formula & space group & theory & centre of the filled Rh d states [eV] \\
\hline
TaRhAs & Pnma & DFT-r2SCAN & -3.60 \\
Ta₂ReRh & Fm-3m, #225 & DFT-r2SCAN & -3.77 \\